First-principles data

Compound, System, Method, Remark, Result
amorphous Si3N4 with 4.3 NH2 and 4.3 NH per nm², "reaction N-H* + AlMe2(OiPr) → N-AlMe(OiPr)* + CH4 (AlMe2(OiPr) = isopropoxodimethylaluminium), 1.16 nm² cell, gas at 10 Pa", transition-state theory on optB88-vdW//r2SCAN+rVV10, r2SCAN+rVV10 missed its lab check on sticking probabilities; its edge-sharing tetrahedra may be unusually reactive; one patch of a glass that a learned potential made; the slab has a lower form; with estimated vibrations, log10 of the rate constant from the adsorbed state in s⁻¹ at 250 °C 0.8
amorphous SiO2 surface bearing 4.1 OH groups per nm², "reaction O-H* + Ru(C6H6)(chd) → O-Ru(chd)(C6H6·H)* (Ru(C6H6)(chd) = (benzene)(1,3-cyclohexadiene)ruthenium), 1.45 nm² surface unit cell, gas-phase pressure of 10 Pa", transition-state theory on HSE06-D3(BJ)//r2SCAN+rVV10, r2SCAN+rVV10 missed its lab check on sticking probabilities; a lower path may exist; one patch of a glass that a learned potential made; the slab has a lower form; with estimated vibrations, log10 of the rate constant from the adsorbed state in s⁻¹ at 250 °C -6.6
amorphous Al2O3 surface bearing 7.2 OH groups per nm², "reaction O-H* + MoO2Cl2 → O-MoO2Cl* + HCl at a full inhibitor layer of phenol (bound by phenol + OH* → C6H5O* + H2O; 3.6 per nm²), 1.11 nm² surface unit cell, gas-phase pressure of 10 Pa", transition-state theory on rev-vdW-DF2//r2SCAN+rVV10, not checked against measurements; an unconfirmed saddle; one patch of a glass that a learned potential made; the slab has a lower form; with estimated vibrations, log10 of the rate constant from the adsorbed state in s⁻¹ at 400 °C 5.4
clean Ru(0001), "reaction Ta(NMe2)5 → C10H29N5Ta* + H* (by C-H scission; Ta(NMe2)5 = pentakis(dimethylamido)tantalum) at a full inhibitor layer of acetylacetone (enol) (bound by Hacac → C5H7O2* + ½ H2; 2.5 per nm²), less one molecule per cell,, 1.57 nm² surface unit cell, gas-phase pressure of 10 Pa", transition-state theory on optB88-vdW//r2SCAN+rVV10, not checked against measurements; with estimated vibrations, log10 of the rate constant from the adsorbed state in s⁻¹ at 250 °C 2.4
amorphous HfO2 with 6.7 OH per nm², "reaction tBuCOOH → O2CtBu* + H* (by O-H scission; tBuCOOH = pivalic acid), 1.19 nm² cell, gas at 10 Pa", transition-state theory on ωB97M-V//r2SCAN+rVV10, r2SCAN+rVV10 missed its lab check on sticking probabilities; a lower path may exist; an unconfirmed saddle; one patch of a glass that a learned potential made; other bonds change too; with estimated vibrations, log10 of the rate constant from the adsorbed state in s⁻¹ at 250 °C 10.8